Calculated properties

Task: estimate the AM05 result for FePtNi2 (P-6m2) (+2.4% uniaxial strain along [1-100], other dimensions held).
Answer: DOS near E_F (about ±0.2 eV) 1.145 states/eV per atom, mean carrier speed at the Fermi energy 2.760 10⁵ m/s, spin polarization near E_F -65.99 % and maximum spin magnetic moment on a single atom 2.695 μB

Task: estimate the RPBE result for GePdNi2Si4 (Pm).
Answer: DOS near E_F (about ±0.2 eV) 0.380 states/eV per atom